DFT results

Within DFT (PBEsol), cubic ordered CoAl1.5Ga0.5 (space group #224) is found to have an enthalpy of formation of -0.27 eV/atom. rhombohedral Al7As6Sb (space group #160) was studied in PBEsol+D3(BJ), where its computed largest eigenvalue gap in the neighborhood of the Fermi level equals 0.463 eV and its computed energy gap between occupied and unoccupied states equals 0.463 eV. Within rVV10, a sheet of FeTa2S6 (space group C2/m) (1 layer) is found to have an enthalpy of formation of -0.83 eV/atom. the alpha-quartz SiO2(0001) surface (space group #154) (thickness t = 5.5 Å) was studied in PBEsol+D3(BJ) (remark: doubtful: it includes the strain energy of another functional's geometry), where its surface energy γ equals 2.51 J/m2. As measured, SiO2 (quartz, P3121) has a mean surface energy of 0.78 J/m² (powder).